Simulation summary

the surface reaction CH3C(O)CHC(CH2)O* + O* ⟶ CH2C(O)CHC(CH2)O* + OH* on the Ru(10-15) slab was studied in RPBE//rev-vdW-DF2 (remark: not checked against measurements), where its ΔEr (each adsorbed species calculated separately) equals -0.11 eV.
Within rev-vdW-DF2//r2SCAN+rVV10, the reaction MoO2Cl2 → MoO2Cl* + Cl* at a full inhibitor layer of 1-hexyne (bound by BuCCH → C6H9* + ½ H2; 5.9 per nm²), less one molecule per cell, on bare Mo(110) (1.54 nm² cell) (remark: not checked against measurements) is found to have a reaction energy with the products still adsorbed, referenced to the separated reactants of -2.82 eV.